| Compound | Space group | Case | Method | Average displacement of first-nearest-neighbor atoms away from the defect site [Å] | Largest displacement magnitude among host-lattice atoms [Å] |
|---|---|---|---|---|---|
| MoN | P63/mmc | neutral molybdenum vacancy (VMo) (site 2 of 2), 32-atom simulation cell | PBE | 0.008 | 0.095 |